Calculated properties

## ordered Sn0.5Ge0.5Se (space group Pmc21, no. 26), neutral V_Ge center
r2SCAN+rVV10 results
total magnetic moment difference (cell with one vacancy minus perfect cell): 0.00 μB

## C2H4B2O2 (space group C2/c), neutral B vacancy
r2SCAN+rVV10 results
total magnetic moment difference (cell with one vacancy minus perfect cell): 1 μB

## ZnLiKTe2 (space group I-4m2, no. 119), neutral V_Zn center
r2SCAN results
total magnetic moment difference (cell with one vacancy minus perfect cell): 0.00 μB

## Zn5Pd4Sr2 (space group Fmmm, no. 69), neutral V_Zn center
r2SCAN results
total magnetic moment difference (cell with one vacancy minus perfect cell): 0.00 μB

## trirutile cobalt tantalate, neutral V_O center
r2SCAN results
total magnetic moment difference (cell with one vacancy minus perfect cell): 0.03 μB

## In5As3S3 (space group Pmm2, no. 25), neutral V_In center
r2SCAN+rVV10 results
total magnetic moment difference (cell with one vacancy minus perfect cell): 0.00 μB

## Ti6ON5 (space group C2/m, no. 12), neutral V_N center
r2SCAN results
total magnetic moment difference (cell with one vacancy minus perfect cell): 0.00 μB

## TiFe2Si (space group Fm-3m, no. 225), neutral V_Fe center
r2SCAN results
total magnetic moment difference (cell with one vacancy minus perfect cell): 0.00 μB

## GaIrTh (space group P-62m, no. 189), neutral V_Ga center
r2SCAN results
total magnetic moment difference (cell with one vacancy minus perfect cell): 0.00 μB

## Nb5HfC4 (space group C2/m, no. 12), neutral V_C center
r2SCAN results
total magnetic moment difference (cell with one vacancy minus perfect cell): 0.00 μB

## AuBa (space group Pnma, no. 62), neutral V_Au center
r2SCAN results
total magnetic moment difference (cell with one vacancy minus perfect cell): 0.00 μB

## Ni2Fe (space group I41/amd, no. 141), neutral V_Ni center
r2SCAN results
total magnetic moment difference (cell with one vacancy minus perfect cell): -0.40 μB